{"compound": "OsLaRa2O6(110) surface", "space_group": "Fm-3m", "system": "d_slab = 6.1 Å", "method": "HSEsol", "remark": "not the ground state; doubtful: this k-mesh is coarse for a metal", "ionization potential [eV]": 3.58}
{"compound": "Al5Ni4Ta(110) surface", "space_group": "P4/mmm", "system": "d_slab = 8.0 Å", "method": "r²SCAN+rVV10", "work function [eV]": 4.71}
{"compound": "TiNbNi", "space_group": "Ima2", "system": "neutral Nb vacancy, 24-atom cell, from the pure elements", "method": "r²SCAN", "formation energy [eV]": 2.59}
{"compound": "RbPS3(110) surface", "space_group": "Immm", "system": "d_slab = 10.7 Å", "method": "LDA", "electron affinity [eV]": 3.35}